First-principles data

| compound | system | method | remark | percentage contribution of molybdenum to the conduction band minimum (CBM) [%] | exchange splitting of the conduction band minimum (minority minus majority spin) [eV] |
|---|---|---|---|---|---|
| SnO₂:Mo (P42/mnm, 6.25% of the Sn sublattice, [Mo] = 1.7×10²¹ cm⁻³) | periodic charge-neutral doping, pristine r2SCAN lattice constants, SOC not included | TASK on r²SCAN geometries | not checked against measurements | 1.1 | 0.037 |
| Mo-doped In₂O₃ (Ia-3, 6.25% of In sites substituted, 1.9×10²¹ cm⁻³) | neutral impurity under periodic boundary conditions, site surrounded by 6 O, site-symmetry group -3, cell held at the undoped r2SCAN lattice, without spin-orbit coupling | DFT (r2SCAN) | not checked against measurements; another form is close in energy, and other methods may prefer it; dopant states pin the Fermi level, so the carrier count is an estimate | 5.6 | 0.092 |
| Mo-substituted beta-Ga₂O₃ (C2/m, Ga-site fraction 2.5%, dopant concentration 9.5×10²⁰ cm⁻³) | uncharged dopants in a regular array, each next to 6 oxygen atoms, r2SCAN lattice as before doping, SOC ignored | LAK on r²SCAN geometries | not checked against measurements | 0.7 | 0.012 |